Calculated properties

crystal, space group, system, method, remark, formation energy [eV]
La3GeSe2, Immm, "neutral La interstitial, 30-atom cell, from the pure elements", r²SCAN, -, 3.97
VZr2Si2, P4/mbm, "neutral Zr vacancy defect, 30-atom cell, from the pure elements", GGA-PBEsol, -, 4.59
SiGeO4, Cmmm, "neutral O vacancy (next to 1 Ge and 2 Si), 24-atom cell, from the pure elements", SevenNet-l3i5 (machine-learned potential), -, 4.38
Al3Ga3P4As2, Pm, "neutral Al vacancy defect (site 3 of 3), 24-atom cell, from the pure elements", MACE-MPA-0+D3(BJ) (machine-learned potential), -, 3.59
Cu3K3As2, R-3m, "neutral K vacancy defect (18-fold site), 32-atom cell, from the pure elements", HSE, doubtful: it includes the strain energy of another functional's geometry, 2.04
Pb2AsI, R3m, "neutral Pb vacancy defect (6-fold site), 28-atom cell, from the pure elements", r²SCAN+SOC, doubtful: it includes the strain energy of another functional's geometry, 1.23
HgCdBeS3, P3m1, "neutral S vacancy defect (next to 3 Cd and 1 Hg), 24-atom cell, from the pure elements", HSE, doubtful: it includes the strain energy of another functional's geometry, 1.79
Cu11NiPt4, Fmmm, "neutral Pt antisite on the Cu site (site 5 of 5), 32-atom cell, from the pure elements", SevenNet-0 (machine-learned potential), -, -0.25
SnGa2ZnO6, P-3m1, "neutral Sn antisite on the Ga site, 40-atom cell, from the pure elements", LDA, doubtful: it includes the strain energy of another functional's geometry, 1.40
SrLaAg10, Pmmm, "neutral Ag vacancy (site 2 of 5), 24-atom cell, from the pure elements", GGA-PBEsol, -, 0.94
InAl5N5As, P3m1, "neutral N vacancy (site 2 of 5), 36-atom cell, from the pure elements", PET-OMat-S (machine-learned potential), -, 4.97
NbSi4C5, I-4m2, "neutral C antisite on the Si site (site 2 of 2), 50-atom cell, from the pure elements", HSE, doubtful: it includes the strain energy of another functional's geometry, 3.39